{"formula": "bismuth indium sulfide BiInS3", "sg": "P2_1/m", "xc": "r²SCAN+rVV10", "mass density [g/cm3]": 5.62, "E_compound − E_competing phases [meV/atom]": 29, "cohesive energy of the solid [eV/atom]": 3.46}
{"formula": "Pb4Zr3TiO12", "sg": "Pm", "xc": "hybrid DFT (HSE06)", "computed energy band gap [eV]": 3.9}
{"formula": "scheelite ZrGeO4", "xc": "r²SCAN+rVV10", "bulk modulus K [GPa]": 234, "experiment": "bulk modulus = 238 GPa"}
{"formula": "tialite (Al2TiO5)", "xc": "DD-RSH-CAM", "computed Eg^dir − Eg (DD-RSH-CAM) [eV]": 0.24}